Simulation summary

compound  space group  method  remark  energy of mixing from SnS2 and NbS2 in the P-3m1 structure [meV/atom]
SnNbS4  No. 10  r²SCAN+rVV10  doubtful: it includes the strain energy of another functional's geometry  67.53
SnNb3S8  No. 164  r²SCAN+rVV10  doubtful: it includes the strain energy of another functional's geometry  70.83